Computed values

Potassium incorporated on the gallium sublattice in wurtzite GaN in P63mc, #186 (ground-state configuration in each charge state) was studied in DFT-r2SCAN (remark: not checked against measurements), where its relaxation volume (charge state -1, electron reservoir at the VBM) equals 14.8 Å³, its relaxation volume (charge state -1, electron reservoir at the CBM) equals 9.1 Å³, its gradient of formation energy against tensile biaxial strain, (001) plane, charge -1, p-type limit (EF at VBM) equals -279 meV/%, its dE_f/dε for uniaxial stress ∥ [100] (ε > 0 in tension, q = -1, EF = E_VBM, min. over orientations) equals -99 meV/% and its formation energy change per unit tensile strain under [100] uniaxial stress, highest value over orientations, q = -1, EF at the valence band maximum equals -84 meV/%.
a single F-for-O substitution in an amorphous oxide with cation composition In:Ga:Zn = 1:1:2 (in place of an O atom that was bonded to Zn at 1.92 and 1.95 Å and In at 2.11 Å, Fermi level at the bottom of the conduction band, with 1/2 F2 and 1/2 O2 as references) was studied in HISS (remark: a learned potential made the glass; not checked against measurements; one site in one model; includes a lasting rearrangement of the glass), where its charged-state formation energy (q = -1) equals -0.62 eV.
Within r2SCAN-D4//ωB97X-D3(BJ), the reaction GaHBr(g) + e⁻ → GaBr⁺(g) + H⁻(g) + e⁻ (remark: not checked against measurements) is found to have a thermochemical threshold at 0 K of 10.01 eV.
Within DFT-HSE06, O_i in amorphous InGaZnO4 generated with a cooling rate of 3 K/ps (site with a peroxo group for q = 0, binding Ga (2.02 Å) and In (2.22 Å) through one O, and two In (2.16, 2.24 Å) through the other) (remark: a learned potential made the glass; not checked against measurements, and a related check on crystals missed; one site in one model) is found to have a transition level ε(2−/0) measured from the VBM of 1.70 eV.
Within r2SCAN+rVV10, the etch step *AgBr + *Br → AgBr2(g) (the Ag is an adatom, and takes Br from the terrace) on Ag(111) with 0.9×10¹⁴ Br/cm² on its terrace (A = 1.15 nm² per surface cell) (remark: not checked against measurements) is found to have an E_act of 0.05 eV and a reverse activation energy from the adsorbed products of 0.07 eV.
Within CCSD(T)//PBE0-D3(BJ), the gas-phase reaction SiMe3(NMe2) + HF → SiMe3F + HNMe2 (remark: not checked against measurements) is found to have a reaction enthalpy change, ΔH_rxn (298 K) of -92.5 kJ mol⁻¹.
Within transition-state theory on r2SCAN+rVV10, the reaction O-H* + Ru(EtCp)2 → O-Ru(EtCp)* + EtCpH (Ru(EtCp)2 = bis(ethylcyclopentadienyl)ruthenium) at a full inhibitor layer of acetylacetone (enol) (bound by Hacac + OH* → C5H7O2* + H2O; 2.0 per nm²), less one molecule per cell, on amorphous TiO2 with 4.1 OH per 100 Å² of surface (1.46 nm² surface unit cell, gas-phase pressure of 10 Pa) (remark: not checked against measurements; one patch of a glass that a learned potential made; with estimated vibrations) is found to have an Arrhenius activation energy for reaction from the adsorbed state (250 °C) of 2.41 eV, a log10 of the prefactor of the reaction from the adsorbed state in s⁻¹ at 250 °C of 12.7, a log k (base 10, k in s⁻¹) for the surface reaction from the adsorbed state at 250 °C of -10.5, a common logarithm of the rate coefficient for the reverse process (per second) at 250 °C of 1.9, an Ea,des of the gaseous product at 250 °C (Arrhenius) of 0.90 eV and a lg(A/s⁻¹), desorption of the gaseous product, T = 250 °C of 18.3.
One Kr atom in a-AlN (lowest-energy solute site in one amorphous cell, centred 2.15 Å from the nearest atom of the solute-free host, minimum solute–host separation r(Kr–N) = 2.49 Å) was studied in PBE0-D3(BJ) on r2SCAN+rVV10 geometries (remark: not checked against measurements; a learned potential made the glass), where its energy of solution from the gas phase (negative if energetically favourable) equals 4.31 eV.